DFT results

* NaCu4As2 in R-3m: r2SCAN+rVV10, with independent particles thin-film extinction coefficient (k) at λ = 248 nm 1.94, n (film, λ = 248 nm) 1.93